Computed values

At the DFT-r2SCAN level, orthorhombic Mg<sub>2</sub>GaSbN<sub>4</sub> (Pmn2<sub>1</sub>) shows a rms displacement at 298 K (Sb, a) of 0.057 Å, a rms displacement at 298 K (Sb, b) of 0.057 Å, a rms displacement at 298 K (Sb, c) of 0.059 Å, a rms displacement at 298 K (N, a) of 0.070 Å, a rms displacement at 298 K (N, b) of 0.068 Å and a rms displacement at 298 K (N, c) of 0.071 Å. According to DFT-r2SCAN, Na2HPO4·H2O (P-1) has a rms displacement at 298 K (P, a) of 0.094 Å, a rms displacement at 298 K (P, b) of 0.096 Å, a rms displacement at 298 K (P, c) of 0.097 Å, a rms displacement at 298 K (O, a) of 0.124 Å, a rms displacement at 298 K (O, b) of 0.122 Å and a rms displacement at 298 K (O, c) of 0.127 Å. According to DFT-r2SCAN, scheelite-type YAsO<sub>4</sub> has a rms displacement at 298 K (Y, c) of 0.062 Å, a rms displacement at 298 K (Y, perpendicular to c) of 0.064 Å, a rms displacement at 298 K (As, c) of 0.062 Å, a rms displacement at 298 K (As, perpendicular to c) of 0.054 Å, a rms displacement at 298 K (O, c) of 0.077 Å and a rms displacement at 298 K (O, perpendicular to c) of 0.076 Å. According to DFT-r2SCAN, monoclinic Al<sub>2</sub>O<sub>3</sub> (C2/m) has a rms displacement at 298 K (Al, a) of 0.073 Å, a rms displacement at 298 K (Al, b) of 0.061 Å, a rms displacement at 298 K (Al, c) of 0.073 Å, a rms displacement at 298 K (O, a) of 0.079 Å, a rms displacement at 298 K (O, b) of 0.076 Å and a rms displacement at 298 K (O, c) of 0.077 Å. At the r2SCAN+U level, monoclinic Ni(VO)<sub>2</sub>(PO<sub>4</sub>)<sub>2</sub> (P2<sub>1</sub>/c) shows a rms displacement at 298 K (Ni, a) of 0.071 Å, a rms displacement at 298 K (Ni, b) of 0.066 Å, a rms displacement at 298 K (Ni, c) of 0.074 Å, a rms displacement at 298 K (V, a) of 0.060 Å, a rms displacement at 298 K (V, b) of 0.063 Å and a rms displacement at 298 K (V, c) of 0.067 Å. According to DFT-r2SCAN, rhombohedral LiSr<sub>3</sub>SbO<sub>6</sub> (R-3c) has a rms displacement at 298 K (Li, c) of 0.124 Å, a rms displacement at 298 K (Li, perpendicular to c) of 0.205 Å, a rms displacement at 298 K (Sr, c) of 0.077 Å, a rms displacement at 298 K (Sr, perpendicular to c) of 0.078 Å, a rms displacement at 298 K (Sb, c) of 0.059 Å and a rms displacement at 298 K (Sb, perpendicular to c) of 0.059 Å. According to r2SCAN+rVV10, orthorhombic Ba<sub>2</sub>MnTeSe<sub>2</sub> (Pnma) has a rms displacement at 298 K (Te, a) of 0.112 Å, a rms displacement at 298 K (Te, b) of 0.096 Å, a rms displacement at 298 K (Te, c) of 0.113 Å, a rms displacement at 298 K (Se, a) of 0.107 Å, a rms displacement at 298 K (Se, b) of 0.114 Å and a rms displacement at 298 K (Se, c) of 0.105 Å. According to DFT-r2SCAN, monoclinic BaLa<sub>2</sub>RuO<sub>7</sub> (P2<sub>1</sub>/c) has a rms displacement at 298 K (Ba, a) of 0.087 Å, a rms displacement at 298 K (Ba, b) of 0.095 Å, a rms displacement at 298 K (Ba, c) of 0.086 Å, a rms displacement at 298 K (La, a) of 0.078 Å, a rms displacement at 298 K (La, b) of 0.076 Å and a rms displacement at 298 K (La, c) of 0.072 Å. At the DFT-r2SCAN level, monoclinic PrSbO<sub>4</sub> (P2<sub>1</sub>/c) shows a rms displacement at 298 K (O, a) of 0.089 Å, a rms displacement at 298 K (O, b) of 0.083 Å and a rms displacement at 298 K (O, c) of 0.079 Å. At the DFT-r2SCAN level, tetragonal BaAgSeF (P4/nmm) shows a rms displacement at 298 K (F, c) of 0.119 Å and a rms displacement at 298 K (F, perpendicular to c) of 0.112 Å. According to DFT-r2SCAN, karrooite (MgTi2O5) (Cmcm) has a rms displacement at 298 K (O, a) of 0.088 Å, a rms displacement at 298 K (O, b) of 0.073 Å and a rms displacement at 298 K (O, c) of 0.073 Å. At the r2SCAN+rVV10 level, monoclinic CuZn(OH)<sub>3</sub>Cl (P2<sub>1</sub>/m) shows a rms displacement at 298 K (Cl, a) of 0.133 Å, a rms displacement at 298 K (Cl, b) of 0.135 Å and a rms displacement at 298 K (Cl, c) of 0.109 Å. According to DFT-r2SCAN, monoclinic Sr<sub>2</sub>SmNbO<sub>6</sub> (P2<sub>1</sub>/c) has a rms displacement at 298 K (Sr, a) of 0.089 Å, a rms displacement at 298 K (Sr, b) of 0.089 Å, a rms displacement at 298 K (Sr, c) of 0.091 Å, a rms displacement at 298 K (Sm, a) of 0.069 Å, a rms displacement at 298 K (Sm, b) of 0.066 Å and a rms displacement at 298 K (Sm, c) of 0.070 Å. At the DFT-r2SCAN level, Ba3ZnRu2O9 (P63/mmc) shows a rms displacement at 298 K (Ba, c) of 0.089 Å, a rms displacement at 298 K (Ba, perpendicular to c) of 0.081 Å, a rms displacement at 298 K (Zn, c) of 0.076 Å, a rms displacement at 298 K (Zn, perpendicular to c) of 0.077 Å, a rms displacement at 298 K (Ru, c) of 0.062 Å and a rms displacement at 298 K (Ru, perpendicular to c) of 0.061 Å. According to r2SCAN+rVV10, orthorhombic Rb<sub>2</sub>MnS<sub>2</sub> (Ibam) has a rms displacement at 298 K (Rb, a) of 0.157 Å, a rms displacement at 298 K (Rb, b) of 0.155 Å, a rms displacement at 298 K (Rb, c) of 0.143 Å, a rms displacement at 298 K (Mn, a) of 0.126 Å, a rms displacement at 298 K (Mn, b) of 0.130 Å and a rms displacement at 298 K (Mn, c) of 0.115 Å. At the r2SCAN+rVV10 level, rhombohedral TiSb<sub>3</sub>S<sub>8</sub> (R-3m) shows a rms displacement at 298 K (Ti, c) of 0.152 Å, a rms displacement at 298 K (Ti, perpendicular to c) of 0.089 Å, a rms displacement at 298 K (Sb, c) of 0.136 Å, a rms displacement at 298 K (Sb, perpendicular to c) of 0.086 Å, a rms displacement at 298 K (S, c) of 0.117 Å and a rms displacement at 298 K (S, perpendicular to c) of 0.110 Å. At the r2SCAN+rVV10 level, Cs4SrI6 (R-3c) shows a rms displacement at 298 K (Cs, c) of 0.183 Å, a rms displacement at 298 K (Cs, perpendicular to c) of 0.199 Å, a rms displacement at 298 K (Sr, c) of 0.144 Å, a rms displacement at 298 K (Sr, perpendicular to c) of 0.152 Å, a rms displacement at 298 K (I, c) of 0.178 Å and a rms displacement at 298 K (I, perpendicular to c) of 0.181 Å. At the r2SCAN+rVV10 level, SrYAgTe2S (Cmcm) shows a rms displacement at 298 K (S, a) of 0.094 Å, a rms displacement at 298 K (S, b) of 0.104 Å and a rms displacement at 298 K (S, c) of 0.096 Å. At the DFT-r2SCAN level, orthorhombic RbBa<sub>2</sub>BiO<sub>5</sub> (Immm) shows a rms displacement at 298 K (Bi, a) of 0.068 Å, a rms displacement at 298 K (Bi, b) of 0.074 Å, a rms displacement at 298 K (Bi, c) of 0.061 Å, a rms displacement at 298 K (O, a) of 0.119 Å, a rms displacement at 298 K (O, b) of 0.129 Å and a rms displacement at 298 K (O, c) of 0.101 Å. According to r2SCAN+U, monoclinic Ca<sub>2</sub>HfMoO<sub>6</sub> (P2<sub>1</sub>/c) has a rms displacement at 298 K (Ca, a) of 0.082 Å, a rms displacement at 298 K (Ca, b) of 0.078 Å, a rms displacement at 298 K (Ca, c) of 0.088 Å, a rms displacement at 298 K (Hf, a) of 0.058 Å, a rms displacement at 298 K (Hf, b) of 0.054 Å and a rms displacement at 298 K (Hf, c) of 0.057 Å. At the DFT-r2SCAN level, tetragonal Zr<sub>2</sub>Pt<sub>2</sub>GaSb (I-42d) shows a rms displacement at 298 K (Sb, c) of 0.067 Å and a rms displacement at 298 K (Sb, perpendicular to c) of 0.065 Å. According to DFT-r2SCAN, monoclinic Ca<sub>2</sub>HoTaO<sub>6</sub> (P2<sub>1</sub>/c) has a rms displacement at 298 K (Ta, a) of 0.057 Å, a rms displacement at 298 K (Ta, b) of 0.055 Å, a rms displacement at 298 K (Ta, c) of 0.056 Å, a rms displacement at 298 K (O, a) of 0.085 Å, a rms displacement at 298 K (O, b) of 0.085 Å and a rms displacement at 298 K (O, c) of 0.088 Å. At the DFT-r2SCAN level, monoclinic Eu(OH)Br (C2/m) shows a rms displacement at 298 K (Eu, a) of 0.141 Å, a rms displacement at 298 K (Eu, b) of 0.114 Å, a rms displacement at 298 K (Eu, c) of 0.128 Å, a rms displacement at 298 K (O, a) of 0.133 Å, a rms displacement at 298 K (O, b) of 0.119 Å and a rms displacement at 298 K (O, c) of 0.148 Å. According to DFT-r2SCAN, monoclinic TcO<sub>2</sub> (P2<sub>1</sub>/c) has a rms displacement at 298 K (Tc, a) of 0.051 Å, a rms displacement at 298 K (Tc, b) of 0.049 Å, a rms displacement at 298 K (Tc, c) of 0.050 Å, a rms displacement at 298 K (O, a) of 0.070 Å, a rms displacement at 298 K (O, b) of 0.072 Å and a rms displacement at 298 K (O, c) of 0.071 Å. At the r2SCAN+U level, rhombohedral Sr<sub>3</sub>NiPtO<sub>6</sub> (R-3c) shows a rms displacement at 298 K (O, c) of 0.085 Å and a rms displacement at 298 K (O, perpendicular to c) of 0.084 Å. According to r2SCAN+rVV10, monoclinic C<sub>8</sub>H<sub>8</sub>Br<sub>2</sub> (P2<sub>1</sub>/c) has a rms displacement at 298 K (C, a) of 0.153 Å, a rms displacement at 298 K (C, b) of 0.168 Å, a rms displacement at 298 K (C, c) of 0.165 Å, a rms displacement at 298 K (H, a) of 0.232 Å, a rms displacement at 298 K (H, b) of 0.270 Å and a rms displacement at 298 K (H, c) of 0.267 Å. According to DFT-r2SCAN, monoclinic Ba<sub>3</sub>Al<sub>10</sub>TiO<sub>20</sub> (C2/m) has a rms displacement at 298 K (Ba, a) of 0.082 Å, a rms displacement at 298 K (Ba, b) of 0.096 Å, a rms displacement at 298 K (Ba, c) of 0.095 Å, a rms displacement at 298 K (Al, a) of 0.067 Å, a rms displacement at 298 K (Al, b) of 0.064 Å and a rms displacement at 298 K (Al, c) of 0.063 Å. At the DFT-r2SCAN level, monoclinic Ca<sub>3</sub>Al<sub>2</sub>As<sub>4</sub> (C2/c) shows a rms displacement at 298 K (As, a) of 0.088 Å, a rms displacement at 298 K (As, b) of 0.082 Å and a rms displacement at 298 K (As, c) of 0.103 Å. At the DFT-r2SCAN level, orthorhombic KV<sub>2</sub>SbO<sub>8</sub> (Pnma) shows a rms displacement at 298 K (Sb, a) of 0.083 Å, a rms displacement at 298 K (Sb, b) of 0.068 Å, a rms displacement at 298 K (Sb, c) of 0.076 Å, a rms displacement at 298 K (O, a) of 0.119 Å, a rms displacement at 298 K (O, b) of 0.124 Å and a rms displacement at 298 K (O, c) of 0.120 Å. At the r2SCAN+rVV10 level, orthorhombic Ag<sub>2</sub>SiTe<sub>3</sub> (Cmc2<sub>1</sub>) shows a rms displacement at 298 K (Ag, a) of 0.196 Å, a rms displacement at 298 K (Ag, b) of 0.202 Å, a rms displacement at 298 K (Ag, c) of 0.189 Å, a rms displacement at 298 K (Si, a) of 0.119 Å, a rms displacement at 298 K (Si, b) of 0.121 Å and a rms displacement at 298 K (Si, c) of 0.116 Å. At the DFT-r2SCAN level, olivine-type LiScSiO<sub>4</sub> shows a rms displacement at 298 K (Si, a) of 0.062 Å, a rms displacement at 298 K (Si, b) of 0.066 Å, a rms displacement at 298 K (Si, c) of 0.061 Å, a rms displacement at 298 K (O, a) of 0.080 Å, a rms displacement at 298 K (O, b) of 0.082 Å and a rms displacement at 298 K (O, c) of 0.076 Å. At the DFT-r2SCAN level, hexagonal CaMgSn (P-62m) shows a rms displacement at 298 K (Ca, c) of 0.102 Å, a rms displacement at 298 K (Ca, perpendicular to c) of 0.105 Å, a rms displacement at 298 K (Mg, c) of 0.115 Å, a rms displacement at 298 K (Mg, perpendicular to c) of 0.105 Å, a rms displacement at 298 K (Sn, c) of 0.091 Å and a rms displacement at 298 K (Sn, perpendicular to c) of 0.093 Å.